DFT results

| Compound | Case | Method | Total spin magnetic moment of the cell [μB] | Maximum absolute m_orb over all atomic sites [μB] |
|---|---|---|---|---|
| delafossite silver indium oxide | Cr-on-Ag substitution, 25% Cr doping | r²SCAN+SOC | 4.934 | 0.008 |